compound	space group	system	method	remark	result
AlTi2W	P42/mmc	in the WMo2Al lattice	r2SCAN-L	-	density of states N(E) averaged over approximately EF ± 0.2 eV 1.380 states/eV per atom
Sc2HfSe4	Cmmm	-	HSE06 hybrid DFT	-	density of states N(E) averaged over approximately EF ± 0.2 eV 0.370 states/eV per atom
ZnPdPtTi	I-4m2	-	optB88-vdW	-	density of states N(E) averaged over approximately EF ± 0.2 eV 0.626 states/eV per atom; mean Fermi speed 1.731 10⁵ m/s
NiSrGe	P4/nmm	-	HSE06 hybrid DFT	-	density of states N(E) averaged over approximately EF ± 0.2 eV 0.625 states/eV per atom
NbTa2N3	Cm	-	BEEF-vdW	-	density of states N(E) averaged over approximately EF ± 0.2 eV 0.043 states/eV per atom
NiPSe3	C2/m	+1.2% biaxial strain in the (001) plane	rVV10	not the ground state	density of states N(E) averaged over approximately EF ± 0.2 eV 0.488 states/eV per atom; spin polarization near EF 15.94 %; highest spin moment of any atom 1.063 μ_B; energy difference ΔE with respect to the unstrained lattice 2.560 meV atom⁻¹; average of the two in-plane principal stresses (tension taken as positive) 1.540 GPa
Pd3Fe2Mn	P4/mmm	-	r2SCAN meta-GGA	not the ground state	density of states N(E) averaged over approximately EF ± 0.2 eV 0.605 states/eV per atom; spin polarization near EF -60.24 %; GH 66.25 GPa; VRH Young's modulus 175.1 GPa; elastic tensor component C11 263.7 GPa; elastic tensor component C12 75.63 GPa
GaInYLa	P4mm	-	rSCAN	-	density of states N(E) averaged over approximately EF ± 0.2 eV 0.552 states/eV per atom; mean Fermi speed 4.217 10⁵ m/s
Zn2IrSr	R3m	under biaxial strain of -4.5% in the (0001) plane	DFT-LDA	-	density of states N(E) averaged over approximately EF ± 0.2 eV 0.413 states/eV per atom; mean Fermi speed 4.043 10⁵ m/s
Ta4WMo	P4/mmm	-	HSE06 hybrid DFT	-	density of states N(E) averaged over approximately EF ± 0.2 eV 0.777 states/eV per atom
InCuAgSc	F-43m	under biaxial strain of +1% in the (001) plane	HISS	-	density of states N(E) averaged over approximately EF ± 0.2 eV 0.282 states/eV per atom; mean Fermi speed 7.609 10⁵ m/s; energy difference ΔE with respect to the unstrained lattice 0.846 meV atom⁻¹; average of the two in-plane principal stresses (tension taken as positive) 0.723 GPa
CaLa	P-3m1	-	r2SCAN+SOC	-	density of states N(E) averaged over approximately EF ± 0.2 eV 1.383 states/eV per atom; mean Fermi speed 2.532 10⁵ m/s
InNi5	C2/m	-	mBEEF	-	density of states N(E) averaged over approximately EF ± 0.2 eV 0.668 states/eV per atom; spin polarization near EF -44.20 %; highest spin moment of any atom 0.629 μ_B
Cd2Sc2C	R-3m	-	HSE06 hybrid DFT	-	density of states N(E) averaged over approximately EF ± 0.2 eV 0.433 states/eV per atom
PdPt6Ti	P4/mmm	+2% biaxial strain parallel to (001), zero out-of-plane strain	HSE06 hybrid DFT	-	density of states N(E) averaged over approximately EF ± 0.2 eV 0.708 states/eV per atom; energy difference ΔE with respect to the unstrained lattice 18.92 meV atom⁻¹; average of the two in-plane principal stresses (tension taken as positive) 9.516 GPa
HfCuGe	P63/mmc	-	WC	-	density of states N(E) averaged over approximately EF ± 0.2 eV 0.355 states/eV per atom
Cd4SnSe5	I4/mmm	-	DFT-LDA	-	density of states N(E) averaged over approximately EF ± 0.2 eV 0.197 states/eV per atom
RhV	Cmmm	-	WC	-	density of states N(E) averaged over approximately EF ± 0.2 eV 0.845 states/eV per atom; mean Fermi speed 2.694 10⁵ m/s
Ga2InZnBa	Imm2	-	HSE06 hybrid DFT	-	density of states N(E) averaged over approximately EF ± 0.2 eV 0.323 states/eV per atom
In2SbS	P4/mmm	-	HSE06 hybrid DFT	-	density of states N(E) averaged over approximately EF ± 0.2 eV 0.265 states/eV per atom; GH 32.38 GPa; VRH Young's modulus 82.62 GPa; elastic tensor component C11 109.9 GPa; elastic tensor component C12 58.53 GPa; elastic tensor component C13 25.53 GPa
ordered Ir2Ge0.5Si0.5	P4mm	-	DFT-LDA	-	density of states N(E) averaged over approximately EF ± 0.2 eV 1.037 states/eV per atom
V5Si	Cmmm	-	DFT-LDA	-	density of states N(E) averaged over approximately EF ± 0.2 eV 1.018 states/eV per atom
Pd2PtAl	P4/mmm	-	LAK	-	density of states N(E) averaged over approximately EF ± 0.2 eV 0.440 states/eV per atom; mean Fermi speed 7.262 10⁵ m/s
NiTa	P4/nmm	+1.5% biaxial strain parallel to (001), zero out-of-plane strain	GGA-PBEsol	-	density of states N(E) averaged over approximately EF ± 0.2 eV 0.566 states/eV per atom; mean Fermi speed 4.326 10⁵ m/s; energy difference ΔE with respect to the unstrained lattice 9.632 meV atom⁻¹; average of the two in-plane principal stresses (tension taken as positive) 7.023 GPa
YZrP2	P4/mmm	-	OFR2	-	density of states N(E) averaged over approximately EF ± 0.2 eV 0.341 states/eV per atom; mean Fermi speed 7.170 10⁵ m/s
Ba2Sb	I4/mmm	-	rMGGAC	doubtful	density of states N(E) averaged over approximately EF ± 0.2 eV 0.402 states/eV per atom
SnAuNi	I4/mmm	-	DFT-LDA	-	density of states N(E) averaged over approximately EF ± 0.2 eV 0.637 states/eV per atom
VTaTi2C4	P2/m	-	optB88-vdW	-	density of states N(E) averaged over approximately EF ± 0.2 eV 0.394 states/eV per atom
SnV2	I4/mmm	-	AM05	-	density of states N(E) averaged over approximately EF ± 0.2 eV 0.671 states/eV per atom; mean Fermi speed 3.288 10⁵ m/s
Al3PtBa	I4mm	-	r2SCAN+SOC	-	density of states N(E) averaged over approximately EF ± 0.2 eV 0.482 states/eV per atom
Mo3V3Ge2	R32	-	DFT-LDA	-	density of states N(E) averaged over approximately EF ± 0.2 eV 0.409 states/eV per atom
Ru4Sc2BCSi2	Amm2	-	WC	-	density of states N(E) averaged over approximately EF ± 0.2 eV 0.346 states/eV per atom